DFT results

Formula & Symmetry & Case & Method & Conduction band minimum below the vacuum level [eV] \\
\hline
Ag4SiO4(111) surface & P42/n, tetragonal & terminated by O over Ag, from the bulk band edges & HSE06 & 4.62 \\